First-principles data

InAl3P4 (space group P-43m), Gd on Al's site, an ordered alloy by hybrid DFT (HSE06) => distance from the Gd atom to its nearest neighbour, P (charge 0) 2.69 Å, displacement of the Gd atom from the lattice site (charge 0) 0.03 Å